Calculated properties

| Formula | Space group | System | Theory | Surface formation energy [J m-2] |
|---|---|---|---|---|
| Ba1 O8 Sr1 W2(100) surface | #119 | 7.8-Å-thick slab | DFT-HSE06 | 0.28 |